Simulation summary

Within PBEsol, monoclinic C1 Ge3 Si3 Sn1 in Cm (+1% uniaxial strain along [100]) is found to have a strain energy of 0.871 meV per atom and an applied uniaxial stress (σ > 0 for tension) of 1.476 GPa.

Within MACE-MPA-0 (machine-learned potential), orthorhombic Hf1 Si4 Ti1 in F222 (+1% uniaxial strain along [001]) is found to have a strain energy of 1.497 meV per atom and an applied uniaxial stress (σ > 0 for tension) of 3.136 GPa.

Within PET-OMat-S (machine-learned potential), LaBiAl2O6 in I-42m (-0.75% uniaxial strain along [100]) is found to have a strain energy of 0.523 meV per atom and an applied uniaxial stress (σ > 0 for tension) of -2.063 GPa.

Within LDA, O3-NaCoO2 in R-3m (-4.5% uniaxial strain along [0001], other dimensions held) is found to have a strain energy of 14.94 meV per atom and an applied uniaxial stress (σ > 0 for tension) of -12.21 GPa.

NiAs-type PtSn in P6$_3$/mmc (-2% uniaxial strain along [11-20]) was studied in r2SCAN (remark: doubtful: it includes the strain energy of another functional's geometry), where its strain energy equals -0.020 meV per atom.

Within r2SCAN, monoclinic Ge10 Si1 Sn1 in Pm (+0.75% shear strain between [001] and [010]) is found to have a strain energy of 0.200 meV per atom and a shearing stress of 0.348 GPa.

orthorhombic Fe1 Mn1 Ni2 P2 in Pmn2$_1$ (+2% biaxial strain in the (001) plane) was studied in PET-OMat-S (machine-learned potential), where its strain energy equals 7.080 meV per atom and its average in-plane stress (σ$_{xx}$ + σ$_{yy}$)/2 (tensile > 0) equals 4.905 GPa.

orthorhombic B4 Co1 Fe1 Ni2 in Pmm2 (+4.5% shear strain between [100] and [010]) was studied in PET-OMat-S (machine-learned potential), where its strain energy equals 7.600 meV per atom and its shearing stress equals 6.880 GPa.

Within MACE-MPA-0+D3(BJ) (machine-learned potential), rhombohedral Hg2 Se1 Te1 in R3m (+2% biaxial strain in the (10-10) plane) is found to have a strain energy of 4.361 meV per atom and an average in-plane stress (σ$_{xx}$ + σ$_{yy}$)/2 (tensile > 0) of 1.077 GPa.

Ti2Nb3CN4 in Immm (+2.4% biaxial strain in the (010) plane) was studied in PBEsol (remark: doubtful), where its strain energy equals 23.37 meV per atom.

tetragonal Ba1 Hf2 O6 Sr1 in P4/mmm (+2.4% uniaxial strain along [110]) was studied in PET-OMat-S (machine-learned potential), where its strain energy equals 5.827 meV per atom and its applied uniaxial stress (σ > 0 for tension) equals 5.823 GPa.

Within SevenNet-0 (machine-learned potential), AgIn2Sn2 in I4mm (-1.5% biaxial strain in the (001) plane) is found to have a strain energy of 0.655 meV per atom and an average in-plane stress (σ$_{xx}$ + σ$_{yy}$)/2 (tensile > 0) of -0.289 GPa.

Within PBE+D3(BJ), 3R-InSe (+0.75% uniaxial strain along [11-20]) is found to have a strain energy of 0.269 meV per atom and an applied uniaxial stress (σ > 0 for tension) of 0.389 GPa.

Within PET-MAD-S 1.6 (machine-learned potential), orthorhombic Ba1 O6 Sn1 Sr1 Ti1 in Pmmm (+1.2% biaxial strain in the (100) plane) is found to have a strain energy of 3.999 meV per atom and an average in-plane stress (σ$_{xx}$ + σ$_{yy}$)/2 (tensile > 0) of 3.990 GPa.

Within r2SCAN, BaSnHf2O6 in Pmm2 (+0.8% biaxial strain in the (001) plane) is found to have a strain energy of 1.530 meV per atom and an average in-plane stress (σ$_{xx}$ + σ$_{yy}$)/2 (tensile > 0) of 2.369 GPa.

trigonal Ga2 Se1 Te1 in P-3m1 (+1.5% uniaxial strain along [1-100]) was studied in PBE+D3(BJ), where its strain energy equals 1.280 meV per atom and its applied uniaxial stress (σ > 0 for tension) equals 1.077 GPa.

orthorhombic Cd1 Pb3 S6 Sn2 in Cmmm (+0.75% biaxial strain in the (100) plane) was studied in PBEsol, where its strain energy equals 1.175 meV per atom and its average in-plane stress (σ$_{xx}$ + σ$_{yy}$)/2 (tensile > 0) equals 1.119 GPa.

A two-dimensional (2D) nanosheet of Sr1 Te6 Zr1 (+1.5% biaxial strain in its plane) was studied in PET-OMat-S (machine-learned potential), where its strain energy equals 5.561 meV per atom and its avg. in-plane σ$_{2D}$ (tension > 0) equals 2.388 N/m.

hexagonal C2 Ge1 Zn1 Zr4 in P-6m2 (+2.4% uniaxial strain along [11-20]) was studied in SevenNet-0 (machine-learned potential), where its strain energy equals 3.489 meV per atom and its applied uniaxial stress (σ > 0 for tension) equals 2.759 GPa.

Within r2SCAN, monoclinic C8 Hf6 Nb1 Ta1 in C2/m (-4.5% biaxial strain in the (001) plane, other dimensions held) (remark: doubtful) is found to have a strain energy of 115.5 meV per atom.

Within PBE+D3(BJ), monoclinic Sb8 Se9 Te3 in Pm (-0.5% uniaxial strain along [010]) is found to have a strain energy of 0.138 meV per atom and an applied uniaxial stress (σ > 0 for tension) of -0.305 GPa.

monoclinic Cd4 S2 Se1 Te1 in Cm (+3% uniaxial strain along [010]) was studied in PBEsol, where its strain energy equals 3.203 meV per atom and its applied uniaxial stress (σ > 0 for tension) equals 1.285 GPa.

Within PET-OMAD-S (machine-learned potential), C54 TiSi$_2$ in Fddd (-1.2% uniaxial strain along [100]) is found to have a strain energy of 1.857 meV per atom and an applied uniaxial stress (σ > 0 for tension) of -3.639 GPa.

orthorhombic Mg1 O4 Si1 Zn1 in Imma (+2.4% uniaxial strain along [001], other dimensions held) was studied in rigid-ion Morse (force field), where its strain energy equals 4.778 meV per atom and its applied uniaxial stress (σ > 0 for tension) equals 6.365 GPa.

monoclinic Cr1 O1 Pd1 Se1 in Pm (+1.5% uniaxial strain along [100]) was studied in PET-OMat-S (machine-learned potential) (remark: doubtful: it relaxed to a cell whose proportions differ from the given one's by over 8%), where its strain energy equals 1.123 meV per atom and its applied uniaxial stress (σ > 0 for tension) equals 1.290 GPa.

Within LDA, a two-dimensional (2D) nanosheet of Ge1 Se1 (+3% uniaxial strain along a shortest lattice vector) is found to have a strain energy of 4.790 meV per atom and a uniaxial membrane stress (negative in compression) of 1.308 N/m.

monoclinic As5 Ga5 In1 P1 in Cm (+3% biaxial strain in the (010) plane) was studied in PBE, where its strain energy equals 16.26 meV per atom and its average in-plane stress (σ$_{xx}$ + σ$_{yy}$)/2 (tensile > 0) equals 3.602 GPa.

Fe4SeTe3 in P4mm (-4.5% uniaxial strain along [100], other dimensions held) was studied in PBE+D3(BJ) (remark: doubtful), where its strain energy equals 14.15 meV per atom.

orthorhombic Mo1 O9 W2 in Cmmm (+2% biaxial strain in the (010) plane, other dimensions held) was studied in PBE, where its strain energy equals 16.97 meV per atom and its average in-plane stress (σ$_{xx}$ + σ$_{yy}$)/2 (tensile > 0) equals 8.722 GPa.

Fe2Ni in P-3m1 (-1% biaxial strain in the (0001) plane) was studied in PET-OMat-S (machine-learned potential), where its strain energy equals 2.388 meV per atom and its average in-plane stress (σ$_{xx}$ + σ$_{yy}$)/2 (tensile > 0) equals -3.386 GPa.

Hf2V3N5 in R-3m (+0.8% biaxial strain in the (0001) plane) was studied in PBEsol (remark: doubtful), where its strain energy equals 2.069 meV per atom.

delta-MoN in P6$_3$mc (+1.2% uniaxial strain along [0001]) was studied in PET-OMAD-S (machine-learned potential), where its strain energy equals 2.369 meV per atom and its applied uniaxial stress (σ > 0 for tension) equals 6.151 GPa.